## one adsorbed Pd atom on an Mo(211) substrate
transition-state theory on RPBE with r2SCAN+rVV10's prefactor results
remark: the same calculation in r2SCAN+rVV10 missed its lab check on barriers
site-to-site jump frequency per path along the second-easiest direction at 25 °C: 7.8e-06 s⁻¹
site-to-site jump frequency per path along the second-easiest direction at 100 °C: 0.023 s⁻¹
site-to-site jump frequency per path along the second-easiest direction at 250 °C: 210 s⁻¹
site-to-site jump frequency per path along the second-easiest direction at 400 °C: 34000 s⁻¹

## a single Mg adatom on bare InAs(110)
transition-state theory on rev-vdW-DF2 with r2SCAN+rVV10's prefactor results
remark: the same calculation in r2SCAN+rVV10 missed its lab check on barriers; the adatom is metastable, as it's lower once it enters or rearranges the surface
site-to-site jump frequency per path along the second-easiest direction at 25 °C: 0.00018 s⁻¹
site-to-site jump frequency per path along the second-easiest direction at 100 °C: 0.41 s⁻¹
site-to-site jump frequency per path along the second-easiest direction at 250 °C: 2700 s⁻¹
site-to-site jump frequency per path along the second-easiest direction at 400 °C: 360000 s⁻¹